Computed values

Q: What does r2SCAN+rVV10 give for the reaction Sn-O + H2O → Sn-OH + H-O of one molecule with one Sn-O bond in amorphous ZnSnO3 (at one 2.29 Å bond picked for a low product, with the attacked Sn bonded to 6 O, and the leaving O to 2 Zn and 2 Sn at angles of 97°, 102° and 133° to the bond, in the product) (remark: a learned potential made the glass; other bonds change too; the attacked bond doesn't fully break)?
A: The Bader charge on the attacked Sn atom is 2.55 e, the Bader charge on the leaving O atom is -1.33 e, the q_Bader(O of the molecule) is -1.30 e and the QTAIM charge of the transferred H atom is 0.64 e.